Computed values

formula	space group	system	functional	result
In$_2$Sc$_3$Te$_6$ (110)	C2/m, no. 12	5.9 Å thick	HSE06	DOS near E$_F$ (about ±0.2 eV) 0.390 states/eV per atom
MoNb (100)	P4/nmm, no. 129	4.5 Å thick	r²SCAN+SOC	DOS near E$_F$ (about ±0.2 eV) 1.055 states/eV per atom
PdRh$_8$	I4/mmm, no. 139	-	rVV10	DOS near E$_F$ (about ±0.2 eV) 1.487 states/eV per atom
Ti$_3$Te (111)	Pm$\bar{3}$m, no. 221	14.1 Å thick	HSE06	DOS near E$_F$ (about ±0.2 eV) 0.818 states/eV per atom
Fe$_2$Si (diiron silicide)	P$\bar{3}$m1, no. 164	(11$\bar{2}$0) face, 7.8 Å thick	SOGGA	DOS near E$_F$ (about ±0.2 eV) 0.968 states/eV per atom; spin polarization near E$_F$ -8.06 %; largest on-site spin moment 2.463 μB
Rh$_3$Ru	P6$_3$/mmc, no. 194	-	HISS	DOS near E$_F$ (about ±0.2 eV) 1.106 states/eV per atom
AlCr$_4$	-	thin (110)-oriented layer, around 9 Å thick, {310} surface in the parent cubic setting	SOGGA	DOS near E$_F$ (about ±0.2 eV) 0.743 states/eV per atom
ZrHf$_4$C$_5$	I4/m, no. 87	-	HSE06	DOS near E$_F$ (about ±0.2 eV) 0.095 states/eV per atom
CsCl-type uranium monoantimonide (110)	-	10.4 Å thick	PBEsol+SOC	DOS near E$_F$ (about ±0.2 eV) 2.674 states/eV per atom; largest on-site spin moment 2.366 μB; magnitude of the largest atomic orbital magnetic moment 2.665 μB
InTeS (110)	Cmcm, no. 63	11.3 Å thick	LDA	DOS near E$_F$ (about ±0.2 eV) 0.259 states/eV per atom
Cr$_2$W	-	thin (10$\bar{1}$0)-oriented layer, approximately 8 Å thick, with Mo on the outermost Cr sites	HSE06	DOS near E$_F$ (about ±0.2 eV) 0.646 states/eV per atom
Y3Sc7	-	(100) film, about 8 Å thick ({110} on the underlying cubic axes), with Zr for the outermost Sc	HSE06	DOS near E$_F$ (about ±0.2 eV) 1.172 states/eV per atom
Zr$_5$C$_2$N$_3$ (110)	I4/mmm, no. 139	6.9 Å thick	LDA	DOS near E$_F$ (about ±0.2 eV) 0.272 states/eV per atom
Ta3WMo2	P4/mmm	(110) surface, 9.0 Å film	r²SCAN+SOC	DOS near E$_F$ (about ±0.2 eV) 0.791 states/eV per atom
PdYAs	P6$_3$mc, no. 186	-	PBEsol	DOS near E$_F$ (about ±0.2 eV) 0.209 states/eV per atom; G$_H$ 47.09 GPa; E$_{VRH}$ 124.0 GPa; c$_{11}$ 210.9 GPa; c$_{12}$ 126.0 GPa; c$_{13}$ 66.69 GPa
Al$_4$Ru$_5$Nb (110)	P4/mmm, no. 123	6.4 Å thick	HSEsol+SOC	DOS near E$_F$ (about ±0.2 eV) 0.559 states/eV per atom
Zr$_2$Ni$_2$Ge$_3$ (110)	Cmcm, no. 63	7.6 Å thick	PBEsol	DOS near E$_F$ (about ±0.2 eV) 0.709 states/eV per atom
La2Au	Pnma	(001) surface, 14.1 Å film	PBEsol	DOS near E$_F$ (about ±0.2 eV) 1.124 states/eV per atom
In$_4$ScY$_3$	-	thin (110)-oriented layer, approximately 10 Å thick, with Ga on the outermost In sites	GAM	DOS near E$_F$ (about ±0.2 eV) 0.740 states/eV per atom
Al$_5$Ni$_4$Co (110)	C2/m, no. 12	7.6 Å thick	r²SCAN+rVV10	DOS near E$_F$ (about ±0.2 eV) 0.473 states/eV per atom
IrO$_2$ (iridium(IV) oxide)	P4$_2$/mnm, no. 136	(101) face, 12.9 Å thick	PBEsol	DOS near E$_F$ (about ±0.2 eV) 0.538 states/eV per atom
Zn$_2$Ir$_3$Fe (010)	Cmmm, no. 65	12.7 Å thick	PBEsol	DOS near E$_F$ (about ±0.2 eV) 0.788 states/eV per atom; spin polarization near E$_F$ 13.91 %; largest on-site spin moment 2.979 μB
Pd2Ni	Immm	(110) surface, 10.8 Å film	HSE06	DOS near E$_F$ (about ±0.2 eV) 0.400 states/eV per atom; spin polarization near E$_F$ -39.17 %; largest on-site spin moment 1.480 μB
Ni$_2$CoFe$_2$Mn	P4/mmm, no. 123	-	SOGGA	DOS near E$_F$ (about ±0.2 eV) 1.356 states/eV per atom; spin polarization near E$_F$ 14.60 %; largest on-site spin moment 2.226 μB
Al$_4$Ni$_2$ScCa (010)	Amm2, no. 38	4.0 Å thick	PBEsol	DOS near E$_F$ (about ±0.2 eV) 0.835 states/eV per atom
MoZr$_2$Ge$_6$	C222, no. 21	-	r2SCAN	DOS near E$_F$ (about ±0.2 eV) 0.264 states/eV per atom
GaPd$_2$Sr$_2$ (100)	Immm, no. 71	4.3 Å thick	PBEsol	DOS near E$_F$ (about ±0.2 eV) 0.525 states/eV per atom
Ga$_4$NiRu$_2$La	R$\bar{3}$m, no. 166	-	HSE12s	DOS near E$_F$ (about ±0.2 eV) 0.418 states/eV per atom
Ni$_2$Co$_3$Rh (11$\bar{2}$0)	P3m1, no. 156	6.3 Å thick	PBEsol	DOS near E$_F$ (about ±0.2 eV) 1.418 states/eV per atom; spin polarization near E$_F$ -54.99 %; largest on-site spin moment 1.979 μB
Cu$_5$Au$_4$Pt	P4/mmm, no. 123	-	LDA	DOS near E$_F$ (about ±0.2 eV) 0.314 states/eV per atom
Hf2TiNi2	Immm	(001) surface, 12.6 Å film	HSE06	DOS near E$_F$ (about ±0.2 eV) 0.846 states/eV per atom
NiIr$_4$ (10$\bar{1}$1)	R$\bar{3}$m, no. 166	7.0 Å thick	HSE06	DOS near E$_F$ (about ±0.2 eV) 0.898 states/eV per atom